First-principles data

| compound | symmetry | functional | remark | Pugh ratio (K/G) | longitudinal elastic wave velocity (v_l) [km s⁻¹] | speed of sound (transverse waves) [km s⁻¹] | average elastic wave velocity v_m [km s⁻¹] | Debye temp. [K] | minimum lattice thermal conductivity [W m-1 K-1] |
|---|---|---|---|---|---|---|---|---|---|
| VMn2O6 | #136 | r2SCAN+U | - | 1.87 | 9.05 | 5.05 | 5.63 | 791 | 2.4 |
| NbCrBa2O6 | #225 | r2SCAN+U | - | 1.55 | 6.96 | 4.10 | 4.54 | 574 | 1.5 |
| Cr4TiTe8 | P-3m1 | r2SCAN+rVV10 | metallic, and in good metals electrons carry most of the heat | 1.52 | 3.82 | 2.26 | 2.51 | 254 | 0.54 |
| InAu4Cu4 | #87 | r2SCAN | metallic, and in good metals electrons carry most of the heat | 5.38 | 3.40 | 1.31 | 1.49 | 177 | 0.54 |
| PdZr4Ge | #124 | r2SCAN | metallic, and in good metals electrons carry most of the heat | 2.55 | 5.10 | 2.59 | 2.90 | 317 | 0.77 |
| MgSr2S3 | #62 | r2SCAN | - | 1.86 | 5.09 | 2.85 | 3.17 | 324 | 0.71 |
| ScYO2Se | #11 | r2SCAN | - | 2.12 | 5.54 | 2.98 | 3.33 | 384 | 0.96 |
| NaBiSe2O8 | #12 | r2SCAN | - | 1.52 | 3.31 | 1.96 | 2.17 | 258 | 0.64 |
| C7H12N2O3 | #2 | r2SCAN+rVV10 | - | 3.74 | 3.69 | 1.64 | 1.85 | 272 | 0.95 |
| Tm3Pt4 | R-3 | r2SCAN | metallic, and in good metals electrons carry most of the heat | 3.86 | 3.38 | 1.48 | 1.67 | 185 | 0.49 |
| C10H8Br2CdCl2N2 | P21/c | r2SCAN+rVV10 | - | 2.90 | 3.03 | 1.47 | 1.66 | 211 | 0.61 |
| CrWY2C3 | #8 | r2SCAN | metallic, and in good metals electrons carry most of the heat | 1.92 | 5.85 | 3.24 | 3.61 | 443 | 1.2 |